First-principles data

## AlAgCu2 in P2/m
DFT-PBE results
N(E) within ~0.4 eV of EF: 0.296 states/eV per atom

## YTaO4 in P21, (100) surface, 15.3 Å film
HSE06@PBE results
valence band maximum below the vacuum level: 8.0 eV

## SiGe2N4 in P2_1/m
DFT (r2SCAN) results
theoretical direct gap Eg,dir: 3.540 eV

## NaPt2Se3 in P6_3mc
r2SCANh results
theoretical largest energy gap near the Fermi level: 1.693 eV
theoretical HOMO-LUMO gap: 1.693 eV